First-principles data

CsGa(SeO4)2 (C2/m)
functional: r2SCAN
calculated least direct gap: 3.87 eV

ordered Hf0.5Zr0.5S3 (Pm)
functional: HSE06
calculated least direct gap: 2.01 eV
calculated band gap with spin-orbit coupling: 1.94 eV
calculated least direct gap with spin-orbit coupling: 2.00 eV

Ce6CdSi2S14 (P3)
functional: HSE06
calculated least direct gap: 2.75 eV

CsFeO2 (cesium iron oxide) (Fd-3m)
functional: HSE06
calculated least direct gap: 5.07 eV

KBaCoH6 (potassium barium cobalt hydride) (F-43m)
functional: HSE06
calculated least direct gap: 4.35 eV
calculated band gap with spin-orbit coupling: 4.24 eV

Ca5Al2P6 (calcium aluminum phosphide) (Pbam)
functional: HSE06
calculated least direct gap: 1.19 eV
calculated band gap with spin-orbit coupling: 1.19 eV

C8H5F (P21)
functional: HSE06
calculated least direct gap: 4.60 eV
calculated band gap with spin-orbit coupling: 4.42 eV

KLaSe2 (potassium lanthanum selenide) (R-3m)
functional: HSE06
calculated least direct gap: 3.41 eV
calculated band gap with spin-orbit coupling: 2.85 eV
calculated least direct gap with spin-orbit coupling: 3.28 eV

C7H8BNO2 (P212121)
functional: HSE06
calculated least direct gap: 4.71 eV
calculated band gap with spin-orbit coupling: 4.67 eV

C2H4N4O (P21/c)
functional: HSE06
calculated least direct gap: 5.39 eV
calculated band gap with spin-orbit coupling: 5.39 eV

NaTlF4 (sodium thallium fluoride) (P4/mmm)
functional: HSE06
calculated least direct gap: 4.11 eV
calculated band gap with spin-orbit coupling: 3.95 eV
calculated least direct gap with spin-orbit coupling: 4.05 eV

Li2Mn3SbO8 (C2/m)
functional: HSE06
calculated least direct gap: 2.36 eV
calculated band gap with spin-orbit coupling: 2.09 eV

C8H8AgF3N4O3S (P-1)
functional: HSE06
calculated least direct gap: 3.75 eV
calculated band gap with spin-orbit coupling: 3.66 eV

AgSn(SO4)2 (R-3)
functional: r2SCAN
calculated least direct gap: 0.64 eV
calculated band gap with spin-orbit coupling: 0.35 eV

K2Au2ThTe4 (potassium gold thorium telluride) (C2/m)
functional: HSE06
calculated least direct gap: 0.88 eV
calculated band gap with spin-orbit coupling: 0.82 eV
calculated least direct gap with spin-orbit coupling: 0.82 eV

Ti2O3 (C2/m)
functional: HSE06
calculated least direct gap: 1.89 eV

CdBeO2 (Pna21)
functional: HSE06
calculated least direct gap: 3.11 eV
calculated band gap with spin-orbit coupling: 2.90 eV

Bi3CoO6 (Cmc21)
functional: HSE06
calculated least direct gap: 2.66 eV
calculated band gap with spin-orbit coupling: 2.45 eV

InUF6 (Fm-3m)
functional: HSE06
calculated least direct gap: 3.14 eV

Li2AgZnF8 (lithium silver zinc fluoride) (Cmmm)
functional: HSE06
calculated least direct gap: 1.24 eV

CsN3O4 (Pca21)
functional: HSE06
calculated least direct gap: 4.60 eV
calculated band gap with spin-orbit coupling: 4.60 eV

Rb3CuF5 (P4/mbm)
functional: HSE06
calculated least direct gap: 5.25 eV

Ba4BiAsCl2 (P2/m)
functional: HSE06
calculated least direct gap: 1.20 eV
calculated band gap with spin-orbit coupling: 0.89 eV
calculated least direct gap with spin-orbit coupling: 0.89 eV

AlCrO4 (aluminum chromium oxide) (Cmmm)
functional: HSE06
calculated least direct gap: 0.87 eV

C8H22Al2F2N2O8P2 (P-1)
functional: HSE06
calculated least direct gap: 7.67 eV
calculated band gap with spin-orbit coupling: 7.66 eV

Rb2KHfOF5 (I4mm)
functional: HSE06
calculated least direct gap: 6.03 eV
calculated band gap with spin-orbit coupling: 6.01 eV
calculated least direct gap with spin-orbit coupling: 6.01 eV

CuC4ONH7Cl (C2/m)
functional: r2SCAN+rVV10
calculated least direct gap: 2.94 eV

KVO2(SO4)·3H2O (P21)
functional: HSE06
calculated least direct gap: 4.70 eV
calculated band gap with spin-orbit coupling: 4.68 eV

Cs3KRu2O8 (P-3m1)
functional: HSE06
calculated least direct gap: 2.67 eV

C6H8N2S4 (P21/c)
functional: HSE06
calculated least direct gap: 3.77 eV
calculated band gap with spin-orbit coupling: 3.53 eV

BaZr2O5 (barium zirconium oxide) (C2/m)
functional: HSE06
calculated least direct gap: 5.00 eV
calculated band gap with spin-orbit coupling: 4.66 eV

AmSiBO5 (P31)
functional: HSE06
calculated least direct gap: 3.45 eV